Calculated properties

- NiAgCu3 [No. 44], (001) biaxial strain, ε∥ = +3%, ε⊥ = 0: r2SCAN (remark: without LO-TO splitting) maximum zone-center phonon frequency (no LO-TO splitting) 225 1/cm
- MgTl2Te4 [R-3m]: r2SCAN (remark: doubtful: it includes the strain energy of another functional's geometry) formation energy per atom -0.38 eV per atom
- Na2SnAs2 [No. 164]: PBEsol+SOC mean atomic volume 24.1 Å3/atom
- In2MnZnF6 [No. 225]: PBEsol (remark: without LO-TO splitting) maximum zone-center phonon frequency (no LO-TO splitting) 455 1/cm